* CaZn2GaAl (I-4m2), (100) surface, thickness t = 10.1 Å: DFT (PBEsol) work function 3.97 eV
* YAlGeO5 (Pbam), N_O defect (next to 2 Ge), sublattice concentration 1/20: PBEsol+SOC net spin moment of the cell 1 μB, largest spin moment on one atom 0.440 μB, largest orbital moment on one atom, in size 0.001 μB